First-principles data

* monoclinic TaNbC [P2/m]: GGA-PBE (remark: doubtful: it includes the strain energy of another functional's geometry) heat of formation -0.60 eV/atom
* rock-salt InSe: r2SCAN+D3(BJ)-ATM polycrystalline longitudinal sound velocity 3.536 km s⁻¹, S-wave velocity of the polycrystalline material 1.545 km s⁻¹, θD from elastic constants 178.1 K; vs experiment: InSe (hexagonal): Debye temperature 190 K
* hexagonal ordered NaMg₀.₅Cd₀.₅ [P6₃/mmc], [11̄00] axis strained uniaxially by +4.5%: MACE-MPA-0 (machine-learned potential) strain energy per atom 3.971 meV/atom, uniaxial stress (+ tensile, − compressive) 0.907 GPa
* trigonal NbGeCSi [P3m1]: vdW-DF-cx electronic DOS in a window of about ±0.2 eV centered on the Fermi energy 0.341 states/eV per atom, average Fermi velocity 5.936 10⁵ m/s